Computed values

amorphous indium gallium zinc oxide with an atomic ratio of In:Ga:Zn = 2:1:3, O atom (bonded to 2 In and 2 Zn; 2.39 Å from the defect) at interstitial H (charge -1; as a hydroxyl; nearest metals Ga at 2.4 Å, Zn at 2.5 Å, Zn at 2.5 Å, In at 2.5 Å and Zn at 2.6 Å) by DFT (r2SCAN) (remark: not checked against measurements; a learned potential made the glass; it may ionize in a larger cell; metals trap two of the electrons, and in HSE06 such forms are almost never as stable as charge +1; includes a lasting rearrangement of the glass; without the cell's charged background, about 0.2 eV higher per unit of positive charge; with the core hole its sign may differ) → initial-state O 1s binding-energy shift (relative to its element's mean in the defect-free film) -0.56 eV, initial-state O 1s binding-energy shift (relative to the same atom without the defect) -0.26 eV
(2×1)-reconstructed Si$_{0.5}$Ge$_{0.5}$(100) surface with each dimer atom terminated by one hydrogen atom, etch step (*Si)Si(OH)3 + H2O(g) + H2O(g) → *SiH + H2O(g) + Si(OH)4(g) (H2O breaking the last Si-Si back bond, with a second H2O as the proton's relay; once the site has reacted with 2 H2O), cleaving the 2.36 Å bond of the Si initially bound to O (1.63, 1.64, 1.65 Å) and a second Si (2.36 Å), 1.22 nm² slab cell by r2SCAN+rVV10 (remark: may include the relief of strain in an etched pit; one random arrangement of the alloy) → change in the cell's outward dipole (after the step, with any gaseous product gone, from the surface before the step) 0.06 e Å
In (space group I4/mmm), r2SCAN structure by DFT (PBEsol) → product ρλ of resistivity and mean free path (constant mean free path, along a) 7.48 ×10⁻¹⁶ Ω m², product ρλ of resistivity and mean free path (constant mean free path, along c) 7.34 ×10⁻¹⁶ Ω m², product ρλ of resistivity and mean free path (constant mean free path, from the conductivity's mean over directions) 7.43 ×10⁻¹⁶ Ω m²
Mg$_{2}$Hg (space group Pnma), geometry optimized at the r²SCAN level, axis convention b < a < c by r2SCAN with spin–orbit coupling → product ρλ of resistivity and mean free path (constant mean free path, along a) 14.3 ×10⁻¹⁶ Ω m², product ρλ of resistivity and mean free path (constant mean free path, along b) 14.1 ×10⁻¹⁶ Ω m², product ρλ of resistivity and mean free path (constant mean free path, along c) 14.2 ×10⁻¹⁶ Ω m², product ρλ of resistivity and mean free path (constant mean free path, from the conductivity's mean over directions) 14.2 ×10⁻¹⁶ Ω m²
bare Ru(0001) surface, N atom (bonded to 2 N, and to Ru of the surface) of intact adsorbed benzotriazole, adsorbate coverage of 0.99 per nm² by r2SCAN on r2SCAN+rVV10 geometries → Bader charge of N (ground state) -0.23 e, Bader charge of N (with the core hole, counting its charge) -0.44 e, adsorbate's gain of Bader electrons with the core hole (which overstates the charge transfer) 0.90
aqueous cleavage of the Si-O bond of SiF3-OAs(OH)2 (a cluster model of arsenic-doped oxide) by acid hydrolysis with H3O⁺, 3 extra explicit H2O, [etchant] = 1 M, associative pathway by PBE0-D3(BJ)/SMD//B3LYP-D4 (remark: this method missed its lab check; probably too high, as the hydronium must stay beside the bond) → Gibbs energy barrier at 25 °C (largest rise from the reactants or any minimum reached first) 52.7 kJ/mol, log10 of the Eyring rate per bond in s⁻¹ (25 °C, 1 mol/L of etchant) 3.6
o-hafnium oxide (space group Pca2$_{1}$), interstitial H, charge +1, C1 symmetry, local vibrational mode: the 3rd highest of 3, a bend or wag of H across its bond to O by DFT (r2SCAN) (remark: may lie within the host's longitudinal optical band) → isotope shift of the harmonic wavenumber (¹⁸O in place of ¹⁶O at an O 0.97 Å from the defect's H) -2.2 cm-1
CH$_{2}$NH$_{2}$ adsorbate on an ε-TaN(10-11) slab with N termination by rev-vdW-DF2 → net Bader charge on the adsorbate -0.37 e, work function change on adsorption (one adsorbate per 1.12 nm²) -0.76 eV, highest harmonic wavenumber of the adsorbate 3453 cm-1
tetragonal P42/nmc ZrO$_{2}$ with Si substituting 6.25% of the cations, Zr$_{30}$Si$_{2}$O$_{64}$ SQS supercell, one configuration, matched to the polar phase's (111) plane at +2% biaxial strain, own lowest-energy orientation by r2SCAN+rVV10 (remark: not checked against measurements; the tetragonal cell is distorted, and is tetragonal only on average) → calculated band gap (counting any defect levels) 4.49 eV
methylated amorphous SiO$_{2}$ with 2.8 × 10¹⁴ Si-CH$_{3}$/cm² and 1.4 × 10¹⁴ OH/cm² (SiOCH model), reaction O-H* + IiPr → O* and (IiPr·H)* (IiPr = 1,3-diisopropylimidazol-2-ylidene), 1.45 nm² periodic slab model by r2SCAN+rVV10 (remark: not checked against measurements; one patch of a glass that a learned potential made; the slab may have a lower form) → reaction energy (from the separated reactants to the adsorbed products) -1.57 eV
otherwise H-terminated Si(001)-2×1, band of the Si-H stretch of SiH bonded to two Si (one mode per cell) at the reacting site after the step Cl* + H* → HCl(g) (with both atoms from the first of two neighbouring top atoms that aren't dimerised (SiH-Cl and SiH-H); each site atom also has an outer H), slab model with a cell area of 2.4 nm² by rev-vdW-DF2 (remark: not checked against measurements; the product may have lower forms) → infrared intensity (per cell, field normal to the surface) 14 km/mol
L12 scandium trialuminide (space group Pm-3m), Mn dopant on a Sc site by DFT (PBEsol) (remark: not checked against measurements) → isotropic principal value of the elastic dipole (positive if it expands the crystal) -4.8 eV
(110)-oriented rutile TiO$_{2}$ with a bare surface, ligand transfer O* + SOCl2 → O-SOCl* + Cl*, which hands Cl to a top Ti atom (originally bonded to 5 O), in-plane supercell area: 1.15 nm2 by RPBE//r2SCAN+rVV10 (remark: not checked against measurements; sensitive to the slab's thickness) → activation barrier (from the adsorbed state) 0.46 eV, transition-state energy (relative to the separated reactants) 0.75 eV, reverse barrier 1.16 eV, overall barrier (largest rise from any state to a later one) 0.75 eV
electron attachment to an isolated CoF(NH$_{2}$) molecule with dissociation into neutral CoF and the NH$_{2}$⁻ anion by r2SCAN-D4//ωB97X-D3(BJ) (remark: not checked against measurements; an electronic state is unsure; a ground state's spin is unsure) → thermochemical threshold energy at 0 K 3.05 eV
WF$_{6}$ adsorbed at the a-Si$_{3}$N$_{4}$ surface with 4.3 nm⁻² NH$_{2}$ and 4.3 nm⁻² NH, associative (non-dissociative) adsorption at 0.86 nm⁻² by ωB97M-V//r2SCAN+rVV10 (remark: not checked against measurements; partly dissociated, with a bond stretched by over 18%; one small patch, and a learned potential made the glass; the surface is metastable, as it has a lower form) → adsorption energy (negative if bound) -1.33 eV
gaseous IrO2F, name: fluorodioxoiridium by ωB97M-V//ωB97X-D3(BJ) → Ir 5d share of the orbital emptied by vertical ionization 55 %, O 2p share of the orbital emptied by vertical ionization 30 %, F 2p share of the orbital emptied by vertical ionization 14 %, root-mean-square radius of the orbital emptied by vertical ionization 1.4 Å